compound & symmetry & functional & mean distance from S to its 2 nearest neighbours [Å] \\
\hline
PdSnS3 & C2/m & r2SCAN+rVV10 & 2.368 \\